Computed values

We ran transition-state theory on optB88-vdW//r2SCAN+rVV10 on the reaction [C4H3S]* + Ru(tmm)(CO)3 → [C4H3S]Ru(tmm)(CO)2* + CO (Ru(tmm)(CO)3 = tricarbonyl(trimethylenemethane)ruthenium) at a full inhibitor layer of thiophene (bound by thiophene → C4H3S* + ½ H2; 3.9 per nm²), less one molecule per cell, on TiN(100) (clean surface) (in-plane cell area 1.78 nm², pressure of the gas 10 Pa) (remark: not checked against measurements; an unconfirmed saddle; other bonds change too; with estimated vibrations) and found that its log10 of the net rate per site in s⁻¹, ignoring competing reactions (150 °C) is -11.4, its log10 of the net rate per site in s⁻¹, ignoring competing reactions (250 °C) is -7.6 and its log10 of the net rate per site in s⁻¹, ignoring competing reactions (350 °C) is -6.4.
We ran transition-state theory on HSE06-D3(BJ)//r2SCAN+rVV10 on the reaction O-H* + MoCp2H2 → O-MoH2(C5H5)* + CpH (with that O pulled off the surface; MoCp2H2 = bis(cyclopentadienyl)dihydridomolybdenum) on Cu2O(100) with 5.6 bridging OH/nm² (model of native copper oxide) (in-plane cell area 1.43 nm², pressure of the gas 10 Pa) (remark: r2SCAN+rVV10 missed its lab check on sticking probabilities; its electronic state is in doubt; other bonds change too; with estimated vibrations) and found that its log10 of the net rate per site in s⁻¹, ignoring competing reactions (150 °C) is -14.2, its log10 of the net rate per site in s⁻¹, ignoring competing reactions (250 °C) is -11.5, its log10 of the net rate per site in s⁻¹, ignoring competing reactions (350 °C) is -9.8 and its log10 of the net rate per site in s⁻¹, ignoring competing reactions (450 °C) is -8.6.
When the reaction Ru(tmm)(CO)3 → Ru(tmm)(CO)2* + CO (Ru(tmm)(CO)3 = tricarbonyl(trimethylenemethane)ruthenium) at a full inhibitor layer of acetic acid (bound by AcOH + OH* → C2H3O2* + H2O; 6.7 per nm²) on a-HfO2 with a surface OH coverage of 6.7 per nm² (in-plane cell area 1.19 nm², pressure of the gas 10 Pa) is calculated with transition-state theory on rev-vdW-DF2//r2SCAN+rVV10 (remark: not checked against measurements; a structure isn't fully relaxed; a surface atom is drawn up, over an unknown barrier; from a constrained structure, not a true saddle; one patch of a glass that a learned potential made; other bonds change too; the final products' energy is unknown; with estimated vibrations), the log10 of the net rate per site in s⁻¹, ignoring competing reactions (150 °C) is -47.7, the log10 of the net rate per site in s⁻¹, ignoring competing reactions (250 °C) is -38.7 and the log10 of the net rate per site in s⁻¹, ignoring competing reactions (350 °C) is -32.5.
When the reaction Ru(acac)2(CO)2 → Ru(acac)2(CO)* + CO (Ru(acac)2(CO)2 = bis(acetylacetonato)dicarbonylruthenium) on AlN(0001) with three NH2 and one NH3 per four surface Al atoms (in-plane cell area 1.00 nm², pressure of the gas 10 Pa) is calculated with transition-state theory on optB88-vdW//r2SCAN+rVV10 (remark: r2SCAN+rVV10 missed its lab check on sticking probabilities; crowded by its periodic images; the polar slab has an unscreened field; with estimated vibrations), the log10 of the net rate per site in s⁻¹, ignoring competing reactions (150 °C) is -18.1, the log10 of the net rate per site in s⁻¹, ignoring competing reactions (250 °C) is -15.4, the log10 of the net rate per site in s⁻¹, ignoring competing reactions (350 °C) is -13.6 and the log10 of the net rate per site in s⁻¹, ignoring competing reactions (450 °C) is -12.3.
When the reaction [CH3O3S]* + HfCp(NMe2)3 → NMe2* + [CH3O3S]Hf(C5H5)(NMe2)2 (HfCp(NMe2)3 = (cyclopentadienyl)tris(dimethylamido)hafnium) at a full inhibitor layer of methanesulfonic acid (bound by MeSO3H → CH3SO3* + ½ H2; 5.4 per nm²) on bare Cu(111) slab (in-plane cell area 1.48 nm², pressure of the gas 10 Pa) is calculated with transition-state theory on rev-vdW-DF2//r2SCAN+rVV10 (remark: not checked against measurements; a surface atom is drawn up, over an unknown barrier; an inhibitor lifts off the surface, over an unknown barrier; from a constrained structure, not a true saddle; the reference layer relaxed to a lower form; with estimated vibrations), the log10 of the net rate per site in s⁻¹, ignoring competing reactions (150 °C) is -16.6, the log10 of the net rate per site in s⁻¹, ignoring competing reactions (250 °C) is -14.0 and the log10 of the net rate per site in s⁻¹, ignoring competing reactions (350 °C) is -12.1.
When the reaction MoCl5 → MoCl4* + Cl* at a full inhibitor layer of bis(dimethylamino)dimethylsilane (bound by SiMe2(NMe2)2 + H* → SiC4H12N* + C2H7N; 2.3 per nm²), less one molecule per cell, on hydroxylated m-ZrO2(-111), bridging OH coverage 4.5 nm⁻² (in-plane cell area 1.33 nm², pressure of the gas 10 Pa) is calculated with transition-state theory on r2SCAN+rVV10 (remark: not checked against measurements; from a constrained structure, not a true saddle; in the adsorbed product the ligand only bridges to the surface; other bonds change too; the product can fall back, so it assumes a further step that takes 1 s; with estimated vibrations), the log10 of the net rate per site in s⁻¹, ignoring competing reactions (250 °C) is -1.6, the log10 of the net rate per site in s⁻¹, ignoring competing reactions (400 °C) is -1.2 and the log10 of the net rate per site in s⁻¹, ignoring competing reactions (550 °C) is -1.0.
We ran transition-state theory on optB88-vdW//r2SCAN+rVV10 on the reaction [C5HF6O2]* + Ru(tmm)(CO)3 → [C5HF6O2]Ru(tmm)(CO)2* + CO (Ru(tmm)(CO)3 = tricarbonyl(trimethylenemethane)ruthenium) at a full inhibitor layer of hexafluoroacetylacetone (enol) (bound by Hhfac + NH2* → C5HO2F6* + NH3; 1.7 per nm²), less one molecule per cell, on a-Si3N4 surface bearing 4.3 NH2 groups and 4.3 NH groups per nm² (in-plane cell area 1.16 nm², pressure of the gas 10 Pa) (remark: not checked against measurements; its edge-sharing tetrahedra may be unusually reactive; one patch of a glass that a learned potential made; the slab has a lower form; with estimated vibrations) and found that its log10 of the net rate per site in s⁻¹, ignoring competing reactions (150 °C) is -12.6, its log10 of the net rate per site in s⁻¹, ignoring competing reactions (250 °C) is -10.3 and its log10 of the net rate per site in s⁻¹, ignoring competing reactions (350 °C) is -8.7.
When the reaction Ti(NMe2)4 → C8H23N4Ti* + H* (by C-H scission; Ti(NMe2)4 = tetrakis(dimethylamido)titanium) at a full inhibitor layer of bis(dimethylamino)dimethylsilane (bound by SiMe2(NMe2)2 → SiC6H17N2* + ½ H2; 1.9 per nm²) on bare Ru(0001) (1.57 nm² cell, gas at 10 Pa) is calculated with transition-state theory on optB88-vdW//r2SCAN+rVV10 (remark: not checked against measurements; assumes that the H is carried off; the inhibitors move aside, over an unknown barrier; with estimated vibrations), the log10 of the net rate per site in s⁻¹, ignoring competing reactions (150 °C) is -11.6, the log10 of the net rate per site in s⁻¹, ignoring competing reactions (250 °C) is -10.7 and the log10 of the net rate per site in s⁻¹, ignoring competing reactions (350 °C) is -10.1.
When the reaction SiMe2(tBu)(NMe2) → SiMe2(tBu)* + NMe2* (SiMe2(tBu)(NMe2) = (tert-butyl)(dimethylamino)dimethylsilane) on a-Al2O3 with a surface OH coverage of 7.2 per nm² (in-plane cell area 1.11 nm², pressure of the gas 10 Pa) is calculated with transition-state theory on ωB97M-V//r2SCAN+rVV10 (remark: r2SCAN+rVV10 missed its lab check on sticking probabilities; a lower path may exist; one patch of a glass that a learned potential made; other bonds change too; the slab has a lower form; with estimated vibrations), the log10 of the net rate per site in s⁻¹, ignoring competing reactions (150 °C) is -16.9, the log10 of the net rate per site in s⁻¹, ignoring competing reactions (250 °C) is -14.4, the log10 of the net rate per site in s⁻¹, ignoring competing reactions (350 °C) is -12.7 and the log10 of the net rate per site in s⁻¹, ignoring competing reactions (450 °C) is -11.5.
When the reaction MoO2Cl2 → MoO2Cl2* (between the inhibitors) at a full inhibitor layer of 1-hexyne (bound by BuCCH → C6H9* + ½ H2; 5.9 per nm²), less one molecule per cell, on bare Mo(110) (1.54 nm² cell, gas at 10 Pa) is calculated with transition-state theory on r2SCAN+rVV10 (remark: not checked against measurements; from a constrained structure, not a true saddle; the top may be a constrained point on the way into the layer; with estimated vibrations), the log10 of the net rate per site in s⁻¹, ignoring competing reactions (250 °C) is -1.0, the log10 of the net rate per site in s⁻¹, ignoring competing reactions (400 °C) is -0.9 and the log10 of the net rate per site in s⁻¹, ignoring competing reactions (550 °C) is -0.8.
When the reaction O-H* + HfCl4 → O-HfCl3* + HCl at a full inhibitor layer of bis(dimethylamino)dimethylsilane (bound by SiMe2(NMe2)2 + H* → SiC4H12N* + C2H7N; 2.0 per nm²), less one molecule per cell, on a-TiO2 with a surface OH coverage of 4.1 per nm² (in-plane cell area 1.46 nm², pressure of the gas 10 Pa) is calculated with transition-state theory on optB88-vdW//r2SCAN+rVV10 (remark: not checked against measurements; from a constrained structure, not a true saddle; one patch of a glass that a learned potential made; with estimated vibrations), the log10 of the net rate per site in s⁻¹, ignoring competing reactions (150 °C) is 4.2, the log10 of the net rate per site in s⁻¹, ignoring competing reactions (250 °C) is 4.1 and the log10 of the net rate per site in s⁻¹, ignoring competing reactions (350 °C) is 4.1.
We ran transition-state theory on HSE06-D3(BJ)//r2SCAN+rVV10 on the reaction [C2H5O]* + MoO2Cl2 → Cl* + [C2H5O]MoO2Cl at a full inhibitor layer of ethanol (bound by EtOH + OH* → C2H5O* + H2O; 4.7 per nm²), less one molecule per cell, on a-Ta2O5 with a surface OH coverage of 4.7 per nm² (in-plane cell area 1.27 nm², pressure of the gas 10 Pa) (remark: not checked against measurements; in the adsorbed product the ligand only bridges to the surface; no saddle was found; one patch of a glass that a learned potential made; the products lie above the transition state; the slab has a lower form; with estimated vibrations) and found that its log10 of the net rate per site in s⁻¹, ignoring competing reactions (250 °C) is 3.8, its log10 of the net rate per site in s⁻¹, ignoring competing reactions (400 °C) is 3.8 and its log10 of the net rate per site in s⁻¹, ignoring competing reactions (550 °C) is 3.5.
We ran transition-state theory on HSE06-D3(BJ)//r2SCAN+rVV10 on the reaction Mo(CO)5* + H2 → Mo(CO)4(H2)* + CO on Si(100)-(2×1), with one H on each dimer atom, carrying the product of Mo(CO)6 → Mo(CO)5* + CO (in-plane cell area 1.18 nm², pressure of the gas 10 Pa) (remark: not checked against measurements; a lower path may exist; the ligand could probably leave far faster unaided) and found that its log10 of the net rate per site in s⁻¹, ignoring competing reactions (150 °C) is -11.8, its log10 of the net rate per site in s⁻¹, ignoring competing reactions (250 °C) is -8.5, its log10 of the net rate per site in s⁻¹, ignoring competing reactions (350 °C) is -6.3 and its log10 of the net rate per site in s⁻¹, ignoring competing reactions (450 °C) is -4.7.
We ran transition-state theory on r2SCAN+rVV10 on the reaction O-[C3H9Si]* + HfCp2Me2 → O-Hf(C5H5)2Me* + [C3H9Si]Me (HfCp2Me2 = bis(cyclopentadienyl)dimethylhafnium) at a full inhibitor layer of (dimethylamino)trimethylsilane (bound by SiMe3(NMe2) + H* → SiC3H9* + C2H7N; 2.8 per nm²), less one molecule per cell, on a-SiO2 with a surface OH coverage of 4.1 per nm² (in-plane cell area 1.45 nm², pressure of the gas 10 Pa) (remark: not checked against measurements; an unconfirmed saddle; one patch of a glass that a learned potential made; the separated products may be too high; the slab has a lower form; with estimated vibrations) and found that its log10 of the net rate per site in s⁻¹, ignoring competing reactions (150 °C) is -18.6, its log10 of the net rate per site in s⁻¹, ignoring competing reactions (250 °C) is -15.5 and its log10 of the net rate per site in s⁻¹, ignoring competing reactions (350 °C) is -13.4.
When the reaction CH3O3S* + H2O → MeSO3H + OH* at a full inhibitor layer of methanesulfonic acid (bound by MeSO3H → CH3SO3* + ½ H2; 6.1 per nm²) on bare W(110) (1.48 nm² cell, gas at 10 Pa) is calculated with transition-state theory on optB88-vdW//r2SCAN+rVV10 (remark: r2SCAN+rVV10 missed its lab check on layers' densities and losses; a higher saddle may lie on the way; a lower path may exist; includes a rearrangement of the surface; the loss may only thin the layer; the top comes before the co-reactant splits), the log10 of the net rate per site in s⁻¹, ignoring competing reactions (150 °C) is -10.9, the log10 of the net rate per site in s⁻¹, ignoring competing reactions (250 °C) is -6.4, the log10 of the net rate per site in s⁻¹, ignoring competing reactions (350 °C) is -4.6 and the log10 of the net rate per site in s⁻¹, ignoring competing reactions (450 °C) is -3.8.
We ran transition-state theory on r2SCAN+rVV10 on the reaction [C5H7O2]* + Hf(NMe2)4 → NMe2* + [C5H7O2]Hf(NMe2)3* (Hf(NMe2)4 = tetrakis(dimethylamido)hafnium) at a full inhibitor layer of acetylacetone (enol) (bound by Hacac → C5H7O2* + H*; 2.6 per nm²) on clean TiSi2(001) with the C54 structure (in-plane cell area 1.57 nm², pressure of the gas 10 Pa) (remark: not checked against measurements; from a constrained structure, not a true saddle; other bonds change too; the product can fall back, so it assumes a further step that takes 1 s; the slab has a lower form; with estimated vibrations) and found that its log10 of the net rate per site in s⁻¹, ignoring competing reactions (150 °C) is -23.4, its log10 of the net rate per site in s⁻¹, ignoring competing reactions (250 °C) is -22.6 and its log10 of the net rate per site in s⁻¹, ignoring competing reactions (350 °C) is -21.9.
When the reaction O-H* + Ru(EtCp)2 → O-Ru(EtCp)* + EtCpH (Ru(EtCp)2 = bis(ethylcyclopentadienyl)ruthenium) at a full inhibitor layer of (dimethylamino)trimethylsilane (bound by SiMe3(NMe2) + H* → SiC3H9* + C2H7N; 2.5 per nm²) on model Ru native oxide: disordered RuO2 overlayer on Ru(0001), 3.8 OH per nm² (in-plane cell area 1.57 nm², pressure of the gas 10 Pa) is calculated with transition-state theory on optB88-vdW//r2SCAN+rVV10 (remark: not checked against measurements; a lower path may exist; a surface atom is drawn up, over an unknown barrier; an unconfirmed saddle; its electronic state is in doubt; one patch of a glass that a learned potential made; with estimated vibrations), the log10 of the net rate per site in s⁻¹, ignoring competing reactions (150 °C) is -28.6, the log10 of the net rate per site in s⁻¹, ignoring competing reactions (250 °C) is -23.5 and the log10 of the net rate per site in s⁻¹, ignoring competing reactions (350 °C) is -20.0.
We ran transition-state theory on r2SCAN+rVV10 on the reaction O-[C3H9Si]* + Hf(NMe2)4 → O-Hf(NMe2)3* + [C3H9Si]NMe2 (Hf(NMe2)4 = tetrakis(dimethylamido)hafnium) at a full inhibitor layer of (dimethylamino)trimethylsilane (bound by SiMe3(NMe2) + H* → SiC3H9* + C2H7N; 2.7 per nm²) on Mo native oxide, modeled as a-MoO3 with 4.1 OH/nm² (in-plane cell area 1.46 nm², pressure of the gas 10 Pa) (remark: not checked against measurements; a structure isn't fully relaxed; from a constrained structure, not a true saddle; its electronic state is in doubt; one patch of a glass that a learned potential made; with estimated vibrations) and found that its log10 of the net rate per site in s⁻¹, ignoring competing reactions (150 °C) is -21.7, its log10 of the net rate per site in s⁻¹, ignoring competing reactions (250 °C) is -18.2 and its log10 of the net rate per site in s⁻¹, ignoring competing reactions (350 °C) is -15.8.